{"formula": "Ti2Sn3O10", "sg": "Cmm2", "xc": "G0W0 from r2SCAN", "calculated direct–fundamental quasiparticle gap difference (G₀W₀, electron–hole interaction neglected) [eV]": 0.00}